Computed values

[DFT (PBEsol)] MgZn3S4 in Pmc21, no. 26: ΔH_f = -0.96 eV per atom
[DFT (PBEsol)] ScCu2 in I4/mmm, no. 139: average DOS within approximately ±0.2 eV of the Fermi level = 0.395 states/eV per atom, average electron speed at the Fermi level = 5.056 10⁵ m/s